DFT results

formula	symmetry	case	functional	result
Hf10PtSb5	C2, No. 5	neutral H interstitial defect (H_{i}), 32-atom supercell	r²SCAN+SOC	density of states N(E) averaged over approximately E_F ± 0.4 eV 0.556 states/eV per atom
hcp Co	P63/mmc	(0001) surface, 6.0 Å film	LDA (VWN)	magnetic moment per atom 1.61 Bohr magnetons per atom